DFT results

| Crystal | Symmetry | Functional | Remark | Computed minimum direct energy gap [eV] |
|---|---|---|---|---|
| orthorhombic ordered In₀.₅Ga₀.₅Te | No. 23 | HSE06@PBE | doubtful: the step to a band edge, which was taken from another method's bands, may not hold here | 0.478 |
| trigonal Ga₅AlAs₆ | No. 157 | DFT-LDA | - | 0.595 |